First-principles data

| Formula | Case | Theory | Remark | E$_{TS}$ relative to the separated reactants [eV] | E$_{a}$ from the adsorbed state [eV] | E(adsorbed products) − E(separated reactants) [eV] | Overall energy change of reaction from isolated reactants to isolated products [eV] |
|---|---|---|---|---|---|---|---|
| methylated a-SiO$_{2}$ (SiOCH model) with 2.8 Si-CH$_{3}$ and 1.4 OH per nm² | reaction O-H* + MoO2Cl2 → O-MoO2Cl* + HCl at a full inhibitor layer of acetic acid (bound by AcOH + OH* → C2H3O2* + H2O; 0.7 per nm²), simulation cell cross-section 1.45 nm² | r2SCAN+rVV10 | not checked against measurements; one patch of a glass that a learned potential made; the slab may have a lower form | 0.66 | 1.23 | 0.12 | 0.40 |